Formula	Symmetry	System	Functional	Remark	³³S hfcc a_iso [MHz]	³³S axial hyperfine coupling constant b (where A∥ = a + 2b) [MHz]
diamond cubic Si	Fd-3m	sulfur on a lattice site adjacent to an interstitial chlorine atom, charge 0, spin 1/2, about Cs symmetry, nucleus: S with 2 Si at 2.18 Å, part of the defect, 3.28 Å from the atom with the most spin	r²SCAN on HSE06 geometries	the isotropic part lacks core polarization	23.3	0.94
ZnGaInO4	P2/m	sulfur-on-oxygen substitution, Ga and Zn ordered in rows, charge +3, spin 1/2, on the O site with 3 In and 1 Zn at a mean 2.12 Å, about C1 symmetry, nucleus: S with 1 O at 1.63 Å, 1 Zn at 2.37 Å and 1 In at 2.49 Å, part of the defect and with the most spin	PBEsol on HSE06 geometries	this charge is never the stable one; the isotropic part lacks core polarization	60.3	48.6